single N-for-O substitution in a low-density model of amorphous InGaZnO4 at 5.24 g/cm³, at an O site originally bonded to Zn at 2.00 Å, In at 2.04 Å, In at 2.05 Å, Fermi level at the conduction band minimum, against ½N2 and ½O2 by HISS (remark: a learned potential made the glass; not checked against measurements, and a related check on crystals missed; a single hole may be bound too weakly; one site in one model) -> formation energy in charge state 0 4.52 eV
cyclo[C(CH2CH3)(Si)CHCHCHCH] ring on Ni-terminated Ni2Si(100), δ phase, axes ordered b < a < c by r²SCAN+rVV10//rev-vdW-DF2 (remark: the same calculation in rev-vdW-DF2 missed its lab check) -> formation energy w.r.t. CH4(g) + SiH4(g) + H2(g) 5.28 eV
P4mm KNbO3(001) slab between two SrO-terminated SrIrO3(001) electrodes held at the same potential, 17 cation planes thick, ending in NbO2, cubic perovskite SrIrO3 strained to fit the film, abrupt single-domain model by PBEsol with a finer k-mesh on r²SCAN+rVV10 geometries (remark: the same calculation in r2SCAN+rVV10 missed its lab check; sensitive to the k-mesh; carriers spilled into the film in r2SCAN+rVV10, so barriers and fields reflect a pinned band edge, not the interface; includes any change in the interface's bonding) -> change in electron Schottky barrier height on polarization reversal (P away from minus toward the electrode) 0.48 eV
aqueous [Cu(C6H5N3)(H2O)2]⁺, distorted T-shaped, singlet, ligand bound by 1 ring N, protonated at ring N; ligand, in any protonation state: benzotriazole by B3LYP-D4/C-PCM with no outer waters -> bond length d(Cu–N) to the ligand's ring donor atom 1.912 Å, minimum Cu–O(H2O) bond distance 1.984 Å, longest Cu–O(aqua) distance 2.258 Å